First-principles data

With r2SCAN+SOC, we obtain for tetragonal ScSnTe in P4/nmm a calculated band gap of 0.00 eV.
Calculations on Mn-site Fe in tetragonal TaNbMoMn in P4mm (1-in-8 replacement) with PBEsol yield a density of states within about 0.4 eV of the Fermi level of 0.688 states/eV per atom.